Computed values

rev-vdW-DF2 run on reaction HfHCp(NH)* → HfCp(NH)* + H* on Hf/N-terminated HfN(100) finished: Hf–H distance in the transition state, breaking bond = 3.38 angstrom, abs(ν_imag) at the TS, rigid slab = 378 1/cm, q_Bader(ads) at the TS = -0.84 e, ZPE correction to the forward barrier = -0.08 eV